DFT results

DD-PBE0 on HSE06 geometries run on 4H-silicon carbide, osmium-for-silicon substitution, 4H polytype, charge +2, spin 1, on the quasi-cubic site of Si, about C3v symmetry, nucleus: Si with 4 C at 1.87 to 1.94 Å, 3.16 Å from the atom with the most spin, mean of 9 alike finished: Voronoi atomic spin population ρ = 0.026 electrons
r²SCAN on HSE06 geometries run on monoclinic hafnium oxide, zirconium-for-hafnium substitution next to an indium-for-hafnium substitution, charge 0, spin 1/2, about C1 symmetry, nucleus: Hf with 7 O at 2.05 to 2.24 Å, 2.11 Å from the atom with the most spin finished: Voronoi atomic spin population ρ = -0.008 electrons